Simulation summary

At the PET-OMat-S+D3(BJ) (machine-learned potential) level, Pb substituting for Bi in rhombohedral SrBi$_2$O$_4$ [R$\bar{3}$m] (1 in every 8 substituted) shows a substitution energy of 1.01 eV. At the DFT (r2SCAN) level, a neutral Ge monovacancy (site 4 of 7) in rhombohedral SnGe$_{11}$ [R3] (supercell size: 48 atoms) shows a density of states within about 0.4 eV of the Fermi level of 0.150 states/eV per atom.